r2SCAN meta-GGA gives a two-dimensional crystal of SnSe2 an enthalpy of formation of -0.42 eV per atom.

optB86b-vdW gives hexagonal CrWS4 (space group P-6m2, No. 187) (remark: doubtful: it includes the strain energy of another functional's geometry) an enthalpy of formation of -0.88 eV per atom.